Calculations on the reaction O-[C3H9Si]* + Hf(NO3)4 → O-Hf(NO3)3* + [C3H9Si]NO3 at a full inhibitor layer of (dimethylamino)trimethylsilane (bound by SiMe3(NMe2) + H* → SiC3H9* + C2H7N; 2.5 per nm²), less one molecule per cell, on amorphous HfO2 with 6.7 OH per nm² (1.19 nm² cell, gas at 10 Pa) with transition-state theory on ωB97M-V//r2SCAN+rVV10 (remark: not checked against measurements; one patch of a glass that a learned potential made; with estimated vibrations) yield a log₁₀ of the net reaction rate per surface site (s⁻¹) at 150 °C, side reactions ignored of -12.3, a log₁₀ of the net reaction rate per surface site (s⁻¹) at 250 °C, side reactions ignored of -7.4 and a log₁₀ of the net reaction rate per surface site (s⁻¹) at 350 °C, side reactions ignored of -4.1.